Computed values

With PBEsol at r2SCAN's lattice, we obtain for the (Si<sub>C</sub> + Ga<sub>Si</sub>) complex in 4H-silicon carbide (4H host, defect with charge 0 and Cs point-group symmetry) a mean Si–Si distance (defect Si to 3 neighbours) of 2.159 Å.